Calculations on the (11-21) surface of Y6MoSb2 (P-62m) with DFT-r2SCAN yield a surface energy of 1.10 J/m².

Calculations on GdSc22CrTe12S24(101) surface (Pmm2, #25) with r2SCAN+rVV10 yield a surface energy of 0.63 J/m².

Calculations on the (32-1) surface of Hf2ZrTa2Fe2Os5Ir3Al5 (C2) (no spin) with DFT-r2SCAN (remark: may be polar) yield a surface energy of 2.80 J/m².

With DFT-r2SCAN, we obtain for cadmium indium sulfide(101) surface (Imma, #74) (remark: may be polar) a surface energy of 0.74 J/m².